Simulation summary

Calculations on a Ga atom (bonded to 4 O at 1.86 to 1.88 Å) in amorphous form of Ga₂O₃ (defect-free quenched configuration #2) with r2SCAN with semicore states (remark: such values missed their lab check; a learned potential made the glass) yield a quadrupole coupling C_Q of ⁷¹Ga of 6.1 MHz.